We ran DFT-PBEsol on PdAu₂Al₆(100) (Immm) (film 6.3 angstroms in thickness) and found that its γ_surf is 1.36 J m⁻².
We ran DFT-HSE06 on Ti₃FeIr₂ (P4/mmm) and found that its calculated band-gap energy is 0.00 eV.
We ran DFT-r2SCAN on the neutral zinc vacancy in RhPt₂Zn (Cmmm) (32-site supercell) and found that its mean radial displacement of the defect's first coordination shell (positive outward) is -0.033 angstrom and its maximum displacement of a host atom from its unrelaxed position is 0.148 angstrom.
When the neutral cadmium vacancy in ordered Cd₀.₅Zn₀.₅O (I4̄2d) (32-site supercell) is calculated with DFT-HSE06 (remark: doubtful), the calculated largest eigenvalue gap in the neighborhood of the Fermi level is 1.059 eV.
We ran PET-MAD-S 1.6 (machine-learned potential) on LaYGe3 (Cmcm) (remark: without LO-TO splitting) and found that its highest optical phonon frequency at Γ is 209 1/cm.
We ran r2SCAN+rVV10 on Nb₂RuSi₂(100) (P4/mbm) (film 6.1 angstroms in thickness) and found that its WF is 4.47 eV.
When a neutral Ti vacancy in TiNi4Au (F-43m) (24-atom cell, from the pure elements) is calculated with DFT-r2SCAN, the E_form is 4.58 eV.
When the (11-20) surface of CrWCN (P3m1) (7.0 Å film) is calculated with MACE-MPA-0 (machine-learned potential), the γ_surf is 2.60 J m⁻².
We ran DFT (LDA) on ZrTaSe₂Te₂ (P3̄m1) and found that its electronic DOS in a window of about ±0.4 eV centered on the Fermi energy is 0.421 states/eV per atom.
When SrNiGa₃ (I4mm) is calculated with HSE12s, the electronic DOS in a window of about ±0.2 eV centered on the Fermi energy is 0.387 states/eV per atom.
When a neutral Ti-on-Fe antisite in Ti2Fe2Rh2GaAl (P-4m2) (32-atom cell, from the pure elements) is calculated with DFT-r2SCAN (remark: doubtful), the E_form is 0.64 eV.
We ran DFT-r2SCAN on Ga8Si3GeO4 (C2) and found that its electronic DOS in a window of about ±0.4 eV centered on the Fermi energy is 0.089 states/eV per atom and its mixing energy relative to Ga₂SiO and Ga₂GeO in the I4̄2d structure is 0.345 meV atom⁻¹.
We ran DFT-PBEsol on the (001) surface of Ca3TaN3 (Cmcm) (10.2 Å film) and found that its electron affinity is 2.59 eV.
When neutral oxygen in an interstitial position in ZrMoAl₆ (P4/mmm) (32-site supercell) is calculated with DFT-r2SCAN, the electronic DOS in a window of about ±0.4 eV centered on the Fermi energy is 0.313 states/eV per atom.
When KNaPH(112̄0) (P3m1) (film 12.4 angstroms in thickness) is calculated with HISS, the IP is 3.17 eV.
When Ba₂SrAlO (P4/mmm) is calculated with DFT-HSE06, the transverse sound velocity v_t of the polycrystalline aggregate is 2.247 km/s and the θ_D from the mean sound velocity is 235.7 K.
We ran DFT (LDA) on substitutional iodine on the tellurium site (site 3 of 5) in TlGe₃SbTe₅ (Cm) (sublattice concentration 1/15) and found that its calculated gap between the highest occupied and lowest unoccupied levels is 0.000 eV.
We ran DFT-r2SCAN on Ca substituting for Cd in wurtzite CdS (P63mc) (1 in 18) and found that its unit cell dimension a is 4.183 angstrom, its c is 6.781 angstrom, its ⟨d_NN⟩ (dopant site, 4-fold coordination) is 2.685 angstrom and its ΔV_atom/V_atom is 1.141 %.
When Sc₂VC₂ (C2/c) is calculated with DFT-PBEsol, the θ_D from the mean sound velocity is 695.2 K.
We ran HISS on Ga₆AlPAs₆ (R3m) and found that its calculated largest eigenvalue gap in the neighborhood of the Fermi level is 1.984 eV and its calculated gap between the highest occupied and lowest unoccupied levels is 1.984 eV.
We ran rVV10 on ordered AuBr₀.₅I₀.₅ (P4₂cm) (remark: without LO-TO splitting) and found that its highest optical phonon frequency at Γ is 210 1/cm.
When Hf₂TaIr(110) (P4/mmm) (film 6.9 angstroms in thickness) is calculated with SevenNet-l3i5 (machine-learned potential), the γ_surf is 1.45 J m⁻².
When ordered ZnS₀.₈Te₀.₂ (I4̄) is calculated with PBEsol+D3 (remark: doubtful: it includes the strain energy of another functional's geometry), the formation energy per atom is -0.69 eV/atom.
When YSc₂Pd₄Zn(112̄0) (R3̄m) (film 4.6 angstroms in thickness) is calculated with DFT-PBEsol, the electronic DOS in a window of about ±0.2 eV centered on the Fermi energy is 0.684 states/eV per atom.
When Hf2Co2Zn (Immm) is calculated with DFT-r2SCAN, the average volume per atom is 15.2 Å3/atom.
When Hf₅NbFe₄(110) (P4/mmm) (film 4.4 angstroms in thickness) is calculated with DFT-r2SCAN, the γ_surf is 2.23 J m⁻².
We ran DFT-r2SCAN on MnFe₃Co₃ (Fmm2) (remark: doubtful) and found that its formation energy per atom is -0.07 eV/atom.
When substitutional antimony on the phosphorus site (site 5 of 6) in TaNb₃AsP₃ (Cm) (sublattice concentration 1/12) is calculated with DFT-r2SCAN, the electronic DOS in a window of about ±0.4 eV centered on the Fermi energy is 0.228 states/eV per atom.
When ScBiGa₄Al₂N₈ (Pm) is calculated with DFT-HSE06, the mean bond length at the Bi site for 4-fold coordination is 2.283 angstrom and the mean bond length at the Sc site for 4-fold coordination is 2.099 angstrom.
We ran DFT-PBEsol on the neutral nitrogen vacancy (site 1 of 2) in Al₅N₄As (Cm) (30-site supercell) and found that its electronic DOS in a window of about ±0.4 eV centered on the Fermi energy is 0.098 states/eV per atom.
When a (10-11) film of Sr₄In₂Ga (slab thickness of about 14 Å, indexed in the ordered cell, Sr atoms nearest the surface replaced with Ca) is calculated with DFT-r2SCAN, the WF is 3.07 eV.
When the neutral lithium vacancy in Li₃BaTa₄O₁₂ (Im3̄) (40-atom supercell, referenced to the pure elements) is calculated with r2SCAN+rVV10, the E_form is 1.67 eV.